DFT results

Ni2Te [P-3m1], compare: mixture | BEEF-vdW against the same mixture | BEEF-vdW energy relative to the mixture of competing phases: -6 meV atom⁻¹
Mg3BN3 [P63/mmc], compare: mixture | BEEF-vdW against the same mixture | BEEF-vdW energy relative to the mixture of competing phases: -12 meV atom⁻¹